First-principles data

Formula, Space group, Case, Functional, Remark, Result
SnCu2Cl6, R3, -, rVV10, without LO-TO splitting, highest zone-center phonon 271 cm-1
Li2ZnGeO4, Pmn21, "(010) surface, 11.0 Å film", MACE-MPA-0 (machine-learned potential), -, surface energy 0.49 J/m2
CdC4N2H4Cl2, C2/m, "(100) surface, 5.8 Å slab", r2SCAN, -, electron affinity 4.10 eV
Ga2InB2P5, R3m, -, r2SCAN, -, formation energy -0.14 eV/atom
Zn2Sr4SbP3, Cm, -, HSE06, -, formation energy -0.98 eV/atom
Ga3NAsSb, Imm2, "(100) surface, 3.7 Å slab", r2SCAN+SOC, -, density of states within about 0.2 eV of the Fermi level 0.160 states/eV per atom
Zn2CdSSe2, I-4m2, "(100) surface, 8.0 Å slab", r2SCAN+D4, -, ionization potential 5.86 eV
Ru2LaP2, I4/mmm, "(101) surface, 3.8 Å slab", PBEsol, -, work function 4.49 eV
Pd5MgTe, P4/mmm, "Cl at the Te position (ClTe), 1 of 4 replaced", SevenNet-l3i5 (machine-learned potential), -, substitution energy 1.84 eV
Al6C3N2, R-3m, "Co at the Al position (CoAl) (next to 3 C), 1 of 18 replaced", B3LYP, doubtful, calculated widest gap near the Fermi level 0.592 eV; net spin moment of the cell 2 μB
Ba2VPO7, Cm, "neutral O vacancy (site 1 of 5), 33-atom cell", HSE06, -, calculated widest gap near the Fermi level 2.707 eV; calculated gap between filled and empty levels 2.707 eV; net spin moment of the cell 2 μB; largest spin moment on one atom 1.267 μB
MgPd2Cu, Fm-3m, "(110) surface, 4.3 Å film", PBEsol, -, density of states within about 0.2 eV of the Fermi level 0.294 states/eV per atom